{"compound": "Al2O3/Al0.25Ga0.75N(0001) interface with a nearby oxygen vacancy", "system": "a-Al2O3 on Ga-face Al0.25Ga0.75N(0001), interface 1, 0.8 Å into the a-Al2O3, 2 Al + 1 Ga neighbours", "method": "r²SCAN", "remark": "one site in one model; a metastable level in HSE06; the same calculation in HSE06 missed its lab check", "Fermi level position above the Al0.25Ga0.75N VBM where the stable charge state changes between +1 and 0 [eV]": 1.53}
{"compound": "an O vacancy near the interface of SiO2 on the polar faces of Al0.25Ga0.75N", "system": "5.8 Å into the amorphous SiO2 from interface 2, the N face, (000-1), of Al0.25Ga0.75N against SiO2, at a site bonded to 2 Si", "method": "HSE", "remark": "one site in one model; a metastable level; a nearby site is lower; a lower state of another sort isn't counted; this method missed its lab check", "Fermi level position above the Al0.25Ga0.75N VBM where the stable charge state changes between +1 and 0 [eV]": 1.18, "energy from the +1/0 defect transition level up to the Al0.25Ga0.75N CBM [eV]": 2.54, "(+1/0) charge transition level above the a-SiO2 VBM [eV]": 2.01, "thermodynamic transition level (+1/0), energy below the conduction band minimum of amorphous SiO2 [eV]": 5.46}
{"compound": "a Ga vacancy near the interface of Si3N4 on the polar faces of Al0.25Ga0.75N", "system": "5.8 Å into the Al0.25Ga0.75N from interface 1, the metal face, (0001), of Al0.25Ga0.75N against Si3N4, at a site bonded to 4 N", "method": "HSE", "remark": "one site in one model; the defect moves or rebonds away from this site; this method missed its lab check", "Fermi level position above the Al0.25Ga0.75N VBM where the stable charge state changes between +4 and +3 [eV]": 0.22, "energy from the +4/+3 defect transition level up to the Al0.25Ga0.75N CBM [eV]": 3.51, "(+4/+3) charge transition level above the a-Si3N4 VBM [eV]": -0.61, "thermodynamic transition level (+4/+3), energy below the conduction band minimum of amorphous Si3N4 [eV]": 5.06, "Fermi level position above the Al0.25Ga0.75N VBM where the stable charge state changes between +3 and +2 [eV]": 1.20, "energy from the +3/+2 defect transition level up to the Al0.25Ga0.75N CBM [eV]": 2.52}